Simulation summary

Formula	Symmetry	Case	Method	ΔE_f [eV]
Y2NiGa	No. 11	neutral missing gallium atom, Ga-rich	r²SCAN+rVV10	1.9